Computed values

TASK gives an N vacancy near the interface of Si₃N₄ on the polar faces of Al₀.₂₅Ga₀.₇₅N (5.5 Å into the amorphous Si3N4 from interface 1, the metal face, (0001), of Al0.25Ga0.75N against Si3N4, at a site bonded to 3 Si) (remark: one site in one model; a metastable level in HSE06; the defect moves or rebonds away from this site; the same calculation in HSE06 missed its lab check) a thermodynamic charge transition level ε(+1/0) referenced to the Al₀.₂₅Ga₀.₇₅N valence band maximum of 2.85 eV and a thermodynamic charge transition level ε(0/-1) referenced to the Al₀.₂₅Ga₀.₇₅N valence band maximum of 1.60 eV. r²SCAN gives an N vacancy near the interface of SiO₂ on the polar faces of Al₀.₂₅Ga₀.₇₅N (3.2 Å into the Al0.25Ga0.75N from interface 2, the N face, (000-1), of Al0.25Ga0.75N against SiO2, at a site bonded to 2 Al + 2 Ga) (remark: one site in one model; includes a wider rearrangement of the stack; not converged with the cell's size; the same calculation in HSE06 missed its lab check) a thermodynamic charge transition level ε(+2/+1) referenced to the Al₀.₂₅Ga₀.₇₅N valence band maximum of 0.84 eV. HISS gives a near-interface H_i at the Al₀.₂₅Ga₀.₇₅N(0001)/Al₂O₃ interface (2.1 Å into the amorphous Al2O3 from interface 2, the N face, (000-1), of Al0.25Ga0.75N against Al2O3, bonded to 1 O at charge +1, bonded to 2 Al at charge -1) (remark: one site in one model; one charge is only metastable; the same calculation in HSE06 missed its lab check) a thermodynamic charge transition level ε(+1/0) referenced to the Al₀.₂₅Ga₀.₇₅N valence band maximum of 4.82 eV.